Calculated properties

Hf2TaMoSi2 (Pmc21) | SevenNet-l3i5 (machine-learned potential) (remark: without LO-TO splitting) | highest phonon wavenumber at q = 0 (without LO–TO splitting): 378 cm-1
Pt2NiCu3 (C2/m) | EAM (force field) (remark: without LO-TO splitting) | highest phonon wavenumber at q = 0 (without LO–TO splitting): 275 cm-1